At the HSE06@PBE level, Li4O8SeTe (Amm2) shows a computed Eg^dir of 4.441 eV. According to DFT-PBEsol, Cd2Mg2SeTe3 (C2) has a computed Eg^dir of 1.366 eV.